Calculated properties

Task: estimate the optB88-vdW//rev-vdW-DF2 result for the reaction CN* → C* + N* on Mo(110) (remark: not checked against measurements).
Answer: energy change of the surface reaction, each species adsorbed on its own -0.52 eV